Computed values

* CaY2Pt3 [P4/mmm], on the lattice of CaSc2Pt3: r2SCAN nearest-neighbor distance averaged over all atoms 2.884 Å, Y-site bond length averaged over the 8 nearest neighbours 2.891 Å
* MnAu2Ga [Fm-3m], on the lattice of MnRh2Ga: r2SCAN nearest-neighbor distance averaged over all atoms 2.610 Å, Au-site bond length averaged over the 8 nearest neighbours 2.610 Å
* ordered Cs0.5K2.5P [No. 156], on the lattice of RbK5P2: PBEsol nearest-neighbor distance averaged over all atoms 3.279 Å, Cs-site bond length averaged over the 11 nearest neighbours 3.642 Å
* Pd2Cu13 [No. 2], +3% biaxial strain in the (001) plane, other dimensions held: r2SCAN nearest-neighbor distance averaged over all atoms 2.553 Å, shortest Cu–neighbor distance in the first coordination shell 2.542 Å, maximum distance from Cu to its first-shell neighbors 2.768 Å
* Ti2ReSSe5 [Cm], on the lattice of Mo2ReSSe5: r2SCAN+D3(BJ) nearest-neighbor distance averaged over all atoms 2.443 Å, Ti-site bond length averaged over the 6 nearest neighbours 2.509 Å
* TiCo6Pt5 [Cmmm], on the lattice of TiCo6Al5: r2SCAN (remark: doubtful) nearest-neighbor distance averaged over all atoms 2.431 Å, Pt-site bond length averaged over the 8 nearest neighbours 2.473 Å
* W3VCrN5 [No. 160], on the lattice of Nb3VCrN5: r2SCAN nearest-neighbor distance averaged over all atoms 2.054 Å, W-site bond length averaged over the 6 nearest neighbours 2.199 Å
* SnGe4SiN8 [Pm], +3.6% shear strain between [100] and [010]: r2SCAN nearest-neighbor distance averaged over all atoms 1.817 Å, shortest Sn–neighbor distance in the first coordination shell 1.946 Å, maximum distance from Sn to its first-shell neighbors 2.012 Å